DFT results

Task: estimate the r2SCAN meta-GGA result for tetragonal AsB₂Mg₂Ni₅ in #127.
Answer: mean Bader charge (Mg) 1.63 e, mean Bader charge (Ni) -0.35 e, mean Bader charge (B) -0.50 e and mean Bader charge (As) -0.49 e

Task: estimate the r2SCAN meta-GGA result for monoclinic C₃La₂Mn₂ in #12.
Answer: mean Bader charge (La) 1.50 e, mean Bader charge (Mn) 0.82 e and mean Bader charge (C) -1.55 e

Task: estimate the r2SCAN meta-GGA result for melilite-type Ca₂Ge₂O₇Zn.
Answer: mean Bader charge (Ca) 1.66 e, mean Bader charge (Zn) 1.32 e, mean Bader charge (Ge) 2.39 e and mean Bader charge (O) -1.35 e

Q: What does r2SCAN meta-GGA give for orthorhombic Al₂Ba₂Ge₂Sr in #71?
A: The mean Bader charge (Ba) is 1.13 e, the mean Bader charge (Sr) is 1.35 e and the mean Bader charge (Ge) is -2.15 e.